Simulation summary

## Sc2ZnAl2(1 0 0) slab [P4/mbm], 6.5 Å thick layer
SG4 results
density of states within about 0.2 eV of the Fermi energy: 0.962 states/eV per atom

## VPd11(0 1 0) slab [Cmmm], 11.6 Å thick layer
hybrid DFT (HSE06) results
density of states within about 0.2 eV of the Fermi energy: 0.732 states/eV per atom

## ScCu2Si [Cmcm]
r2SCAN+D3(BJ)-ATM results
density of states within about 0.2 eV of the Fermi energy: 0.377 states/eV per atom

## ScNiP(0 1 0) slab [Pnma], 3.7 Å thick layer
DFT (r2SCAN) results
density of states within about 0.2 eV of the Fermi energy: 0.640 states/eV per atom